Computed values

We ran r²SCAN on Mo2Ru3 (space group P3m1) (at 4 GPa) and found that its (V − V0)/V0 is -1.296 %.
When CH4N2Se (space group P4/nmm) (at 0.5 GPa) is calculated with HSE06+D3, the (V − V0)/V0 is -2.516 %.
We ran r²SCAN on Al5N3PAs (space group R3m) (at 15 GPa) and found that its (V − V0)/V0 is -12.52 %.
When Hf4Ru3Zn (space group P4/mmm) (at 6 GPa) is calculated with r²SCAN, the (V − V0)/V0 is -3.078 %.
When Sr3PbSn2O9 (space group P-3m1) (at 4 GPa) is calculated with HSE06, the (V − V0)/V0 is -2.411 %.
When Ge2Sn3ZnO6 (space group P4mm) (at 2 GPa) is calculated with r²SCAN+rVV10, the (V − V0)/V0 is -5.044 %.
When Ti2Nb3Ru5 (space group P4/mmm) (at 2.5 GPa) is calculated with r²SCAN, the (V − V0)/V0 is -1.010 %.
We ran PBEsol on CoAuAgIn (space group I-4m2) (at 3 GPa) and found that its (V − V0)/V0 is -2.089 %.
We ran PBEsol on manganese(III) sulfide (space group R-3c) (at 1.5 GPa) and found that its (V − V0)/V0 is -1.498 %.
When Zr3Rh2Ga4 (space group P-6) (at 16 GPa) is calculated with r²SCAN, the (V − V0)/V0 is -8.599 %.
When zinc silicate-II (at 5 GPa) is calculated with HSE06, the (V − V0)/V0 is -3.081 %.
We ran r²SCAN on Ti5WCo4 (space group P4/mmm) (at 2.5 GPa) and found that its (V − V0)/V0 is -1.260 %.
We ran r²SCAN on NaF5 (space group I4_1/amd) (at 10 GPa) and found that its (V − V0)/V0 is -16.82 %.
When urea (CH4N2O) (space group P-421m) (at 6 GPa) is calculated with HSE06+D3, the (V − V0)/V0 is -17.00 %.
We ran HSE06+D3 on In5Ga3Se7S (space group P3m1) (at 1 GPa) and found that its (V − V0)/V0 is -3.928 %.
When KNaAl2Ge2 (space group P4mm) (at 4 GPa) is calculated with PBEsol, the (V − V0)/V0 is -10.12 %.
When Li2SrGeSe4 (space group I-42m) (at 0.5 GPa) is calculated with HSE06, the (V − V0)/V0 is -1.350 %.
We ran r²SCAN+rVV10 on Sn2Zn2TeSSe2 (space group P3m1) (at 2 GPa) and found that its (V − V0)/V0 is -5.958 %.
We ran r²SCAN on CoNi3SiGe (space group P3m1) (at 9 GPa) and found that its (V − V0)/V0 is -3.731 %.
We ran r²SCAN on lanthanum tantalate (space group I4_1/a) (at 5 GPa) and found that its (V − V0)/V0 is -3.914 %.
When SnGe11Si2 (space group R3m) (at 4 GPa) is calculated with r²SCAN, the (V − V0)/V0 is -4.870 %.
We ran PBEsol on V3Nb3Ge2Si (space group P-62m) (at 20 GPa) and found that its (V − V0)/V0 is -8.470 %.
When Cr3NbHf2N6 (space group P3m1) (at 5 GPa) is calculated with PBEsol, the (V − V0)/V0 is -1.734 %.
We ran r²SCAN on Lu2BiO2 (space group I4/mmm) (at 8 GPa) and found that its (V − V0)/V0 is -8.221 %.